* AlZn₂Au₈ (space group C2/m): r2SCAN states at Fermi level with spin-orbit coupling 0.27 per eV per atom
* Pt₂YBa₃O₉ (space group P-3m1): r2SCAN states at the Fermi level per eV per atom of its element (Ba 5d) 0.090, states at the Fermi level per eV per atom of its element (Y 4d) 0.058, states at the Fermi level per eV per atom of its element (Pt 5d) 1.57, states at the Fermi level per eV per atom of its element (O 2p) 0.51